{"formula": "Ba2MgS2I2", "sg": "I4/mmm", "case": "(100) surface, 12.4 Å film", "xc": "HISS", "calculated band-gap energy [eV]": 3.29}
{"formula": "Ca1 S2 Y1", "sg": "P4/mmm", "case": "(110)-oriented surface, thickness t = 5.5 Å", "xc": "hybrid DFT (HSE06)", "calculated band-gap energy [eV]": 0.00}
{"formula": "Co1 Cu3", "sg": "C2/m", "case": "(010)-oriented surface, thickness t = 7.4 Å", "xc": "hybrid DFT (HSE06)", "calculated band-gap energy [eV]": 0.00}
{"formula": "Ni1 Si1 Ta1", "sg": "P-62m", "case": "(10-10)-oriented surface, thickness t = 5.3 Å", "xc": "hybrid DFT (HSE06)", "calculated band-gap energy [eV]": 0.00}
{"formula": "LaRh2P2", "sg": "P4/nmm", "case": "(100) surface, 8.3 Å film", "xc": "hybrid DFT (HSE06)", "calculated band-gap energy [eV]": 0.00}
{"formula": "As1 Ba4 Se2", "sg": "Cmcm", "xc": "HSE12s", "calculated band-gap energy [eV]": 0.00}
{"formula": "N1 Ti1 W1", "sg": "I41md", "case": "(110)-oriented surface, thickness t = 8.9 Å", "xc": "DFT (LDA)", "calculated band-gap energy [eV]": 0.00}
{"formula": "Cr1 Ir2", "sg": "Cmcm", "case": "(001)-oriented surface, thickness t = 6.4 Å", "xc": "r2SCAN+rVV10", "calculated band-gap energy [eV]": 0.00}